Calculated properties

Q: What does LAK on r2SCAN geometries give for an O atom (bonded to 1 In and 2 Ga; 3.06 Å from the defect) at an O vacancy (charge +2; the missing O was bonded to 3 In and 1 Zn; nearest metals In at 2.1 Å, Zn at 2.2 Å, In at 2.4 Å, In at 2.9 Å and Ga at 3.0 Å) in InGaZnO4 with an amorphous structure (remark: such values missed their lab check; a learned potential made the glass)?
A: The quadrupole coupling C_Q of ¹⁷O is 5.28 MHz.